- bare W(110), surface W atom (bonded to H and 10 W; level with the adsorbate-free surface's top heavy atom; one of 2 alike) beside the adsorbed product of the step AlHMe2 → AlMe2* + H*, coverage 0.88 per nm²: RPBE ΔSCF on r2SCAN+rVV10 geometries (remark: its lab check passed, but had no case like this; the product may have lower forms) BE(W 4f7/2) relative to the Fermi edge with single-line experimental calibration 31.21 eV, XPS chemical shift of W 4f7/2 from the substrate component -0.19 eV